DFT results

r²SCAN run on Y3PtIn5 in P-62m finished: plasma frequency = 2.30 eV, rms Fermi velocity = 4.22 ×10⁵ m/s, resistivity times mean free path = 41.3 ×10⁻¹⁶ Ω m², lowest plasma frequency = 2.11 eV, highest plasma frequency = 2.39 eV, resistivity times mean free path along best axis = 40.3 ×10⁻¹⁶ Ω m²
r²SCAN run on orthorhombic Ca-Pd-Al compound CaPd3Al5 in Cmcm, No. 63 finished: plasma frequency = 4.37 eV, rms Fermi velocity = 6.38 ×10⁵ m/s, resistivity times mean free path = 17.6 ×10⁻¹⁶ Ω m², lowest plasma frequency = 2.91 eV, highest plasma frequency = 5.46 eV, resistivity times mean free path along best axis = 12.3 ×10⁻¹⁶ Ω m²
r²SCAN run on BaPdO2 in P4/mmm finished: plasma frequency = 2.89 eV, rms Fermi velocity = 3.74 ×10⁵ m/s, resistivity times mean free path = 29.7 ×10⁻¹⁶ Ω m², lowest plasma frequency = 1.03 eV, highest plasma frequency = 3.47 eV, resistivity times mean free path along best axis = 22.4 ×10⁻¹⁶ Ω m²
r²SCAN run on monoclinic Ba-Mg-Au compound Ba3MgAu3 in C2/m, No. 12 finished: plasma frequency = 2.46 eV, rms Fermi velocity = 3.39 ×10⁵ m/s, resistivity times mean free path = 30.2 ×10⁻¹⁶ Ω m², lowest plasma frequency = 2.24 eV, highest plasma frequency = 2.63 eV, resistivity times mean free path along best axis = 26.9 ×10⁻¹⁶ Ω m²
r²SCAN run on tetragonal Ta5Ga2Si (tantalum gallium silicide) in I4/mcm, No. 140 finished: plasma frequency = 3.24 eV, rms Fermi velocity = 4.10 ×10⁵ m/s, resistivity times mean free path = 20.5 ×10⁻¹⁶ Ω m², lowest plasma frequency = 3.21 eV, highest plasma frequency = 3.29 eV, resistivity times mean free path along best axis = 19.8 ×10⁻¹⁶ Ω m²
r²SCAN run on tetragonal Mn-Fe-Rh compound Mn2FeRh in I-4m2, No. 119 finished: plasma frequency = 3.74 eV, rms Fermi velocity = 3.95 ×10⁵ m/s, resistivity times mean free path = 16.0 ×10⁻¹⁶ Ω m², lowest plasma frequency = 3.28 eV, highest plasma frequency = 4.54 eV, resistivity times mean free path along best axis = 11.8 ×10⁻¹⁶ Ω m²
r²SCAN run on orthorhombic Sc-Zr compound ScZr5 in Cmmm, No. 65 finished: plasma frequency = 4.37 eV, rms Fermi velocity = 3.40 ×10⁵ m/s, resistivity times mean free path = 9.64 ×10⁻¹⁶ Ω m², lowest plasma frequency = 4.28 eV, highest plasma frequency = 4.45 eV, resistivity times mean free path along best axis = 9.10 ×10⁻¹⁶ Ω m²
r²SCAN run on LaPdZnGe2 in I-4m2 finished: plasma frequency = 4.17 eV, rms Fermi velocity = 7.35 ×10⁵ m/s, resistivity times mean free path = 21.3 ×10⁻¹⁶ Ω m², lowest plasma frequency = 3.69 eV, highest plasma frequency = 4.38 eV, resistivity times mean free path along best axis = 20.5 ×10⁻¹⁶ Ω m²
r²SCAN run on monoclinic Pd7InBi2Sb2 (palladium indium bismuth antimonide) in C2/m, No. 12 finished: plasma frequency = 4.18 eV, rms Fermi velocity = 6.02 ×10⁵ m/s, resistivity times mean free path = 18.4 ×10⁻¹⁶ Ω m², lowest plasma frequency = 2.39 eV, highest plasma frequency = 4.94 eV, resistivity times mean free path along best axis = 13.8 ×10⁻¹⁶ Ω m²
r²SCAN run on hexagonal La-Ni-Pt compound LaNi3Pt2 in P6/mmm, No. 191 finished: plasma frequency = 4.32 eV, rms Fermi velocity = 4.26 ×10⁵ m/s, resistivity times mean free path = 12.8 ×10⁻¹⁶ Ω m², lowest plasma frequency = 3.69 eV, highest plasma frequency = 5.38 eV, resistivity times mean free path along best axis = 8.75 ×10⁻¹⁶ Ω m²
r²SCAN run on tetragonal Hf-Ti-Cu-Al compound HfTiCu4Al2 in P4/mmm, No. 123 finished: plasma frequency = 4.98 eV, rms Fermi velocity = 6.20 ×10⁵ m/s, resistivity times mean free path = 12.6 ×10⁻¹⁶ Ω m², lowest plasma frequency = 4.88 eV, highest plasma frequency = 5.16 eV, resistivity times mean free path along best axis = 11.7 ×10⁻¹⁶ Ω m²
r2SCAN+rVV10 run on cubic ThTe (thorium telluride) in Pm-3m, No. 221 finished: plasma frequency = 4.36 eV, rms Fermi velocity = 7.04 ×10⁵ m/s, resistivity times mean free path = 18.9 ×10⁻¹⁶ Ω m²
r²SCAN run on tetragonal Pd2BaAsP in I4/mmm, No. 139 finished: plasma frequency = 4.28 eV, rms Fermi velocity = 6.54 ×10⁵ m/s, resistivity times mean free path = 18.5 ×10⁻¹⁶ Ω m², lowest plasma frequency = 2.58 eV, highest plasma frequency = 4.91 eV, resistivity times mean free path along best axis = 14.2 ×10⁻¹⁶ Ω m²
r²SCAN run on orthorhombic Zr-Ti-Co compound ZrTi2Co in Cmcm, No. 63 finished: plasma frequency = 3.30 eV, rms Fermi velocity = 2.81 ×10⁵ m/s, resistivity times mean free path = 14.2 ×10⁻¹⁶ Ω m², lowest plasma frequency = 2.79 eV, highest plasma frequency = 4.00 eV, resistivity times mean free path along best axis = 10.9 ×10⁻¹⁶ Ω m²
r²SCAN run on orthorhombic CrCu3Te2S2 in Cmm2, No. 35 finished: plasma frequency = 1.56 eV, rms Fermi velocity = 2.85 ×10⁵ m/s, resistivity times mean free path = 58.8 ×10⁻¹⁶ Ω m², lowest plasma frequency = 1.36 eV, highest plasma frequency = 1.81 eV, resistivity times mean free path along best axis = 41.4 ×10⁻¹⁶ Ω m²
r²SCAN run on monoclinic V-W-Mo compound V5W2Mo5 in C2/m, No. 12 finished: plasma frequency = 5.67 eV, rms Fermi velocity = 5.55 ×10⁵ m/s, resistivity times mean free path = 9.07 ×10⁻¹⁶ Ω m², lowest plasma frequency = 5.26 eV, highest plasma frequency = 5.99 eV, resistivity times mean free path along best axis = 8.22 ×10⁻¹⁶ Ω m²
r²SCAN run on orthorhombic Gd-Ir compound Gd3Ir in Pnma, No. 62 finished: plasma frequency = 1.75 eV, rms Fermi velocity = 2.17 ×10⁵ m/s, resistivity times mean free path = 37.5 ×10⁻¹⁶ Ω m², lowest plasma frequency = 1.69 eV, highest plasma frequency = 1.86 eV, resistivity times mean free path along best axis = 32.4 ×10⁻¹⁶ Ω m²
r²SCAN run on tetragonal Ni-In-Bi compound Ni8In2Bi in P4/mmm, No. 123 finished: plasma frequency = 2.85 eV, rms Fermi velocity = 2.62 ×10⁵ m/s, resistivity times mean free path = 19.8 ×10⁻¹⁶ Ω m², lowest plasma frequency = 2.55 eV, highest plasma frequency = 2.99 eV, resistivity times mean free path along best axis = 16.4 ×10⁻¹⁶ Ω m²
r²SCAN run on orthorhombic MgVB3 (magnesium vanadium boride) in Cmcm, No. 63 finished: plasma frequency = 3.04 eV, rms Fermi velocity = 4.72 ×10⁵ m/s, resistivity times mean free path = 25.8 ×10⁻¹⁶ Ω m², lowest plasma frequency = 1.75 eV, highest plasma frequency = 3.87 eV, resistivity times mean free path along best axis = 15.6 ×10⁻¹⁶ Ω m²
r²SCAN run on CuAu2Ga2 in Cmc21 finished: plasma frequency = 5.68 eV, rms Fermi velocity = 9.06 ×10⁵ m/s, resistivity times mean free path = 15.6 ×10⁻¹⁶ Ω m², lowest plasma frequency = 4.04 eV, highest plasma frequency = 7.36 eV, resistivity times mean free path along best axis = 10.1 ×10⁻¹⁶ Ω m²
r²SCAN run on BiZrSi2O8 in I-4m2 finished: plasma frequency = 2.37 eV, rms Fermi velocity = 3.39 ×10⁵ m/s, resistivity times mean free path = 32.0 ×10⁻¹⁶ Ω m², lowest plasma frequency = 0.29 eV, highest plasma frequency = 2.89 eV, resistivity times mean free path along best axis = 21.5 ×10⁻¹⁶ Ω m²
r²SCAN run on orthorhombic Dy-Pt-Ga compound Dy3Pt2Ga9 in Immm, No. 71 finished: plasma frequency = 3.94 eV, rms Fermi velocity = 6.19 ×10⁵ m/s, resistivity times mean free path = 21.2 ×10⁻¹⁶ Ω m², lowest plasma frequency = 2.77 eV, highest plasma frequency = 4.53 eV, resistivity times mean free path along best axis = 16.2 ×10⁻¹⁶ Ω m²
r²SCAN run on monoclinic Cu-Au-Al compound Cu2Au8Al in C2/m, No. 12 finished: plasma frequency = 7.12 eV, rms Fermi velocity = 10.7 ×10⁵ m/s, resistivity times mean free path = 10.8 ×10⁻¹⁶ Ω m², lowest plasma frequency = 6.80 eV, highest plasma frequency = 7.53 eV, resistivity times mean free path along best axis = 9.75 ×10⁻¹⁶ Ω m²
r²SCAN run on rhombohedral Mg-Zr-Fe compound Mg2ZrFe9 in R-3m, No. 166 finished: plasma frequency = 3.64 eV, rms Fermi velocity = 3.33 ×10⁵ m/s, resistivity times mean free path = 16.2 ×10⁻¹⁶ Ω m², lowest plasma frequency = 3.42 eV, highest plasma frequency = 3.74 eV, resistivity times mean free path along best axis = 15.7 ×10⁻¹⁶ Ω m²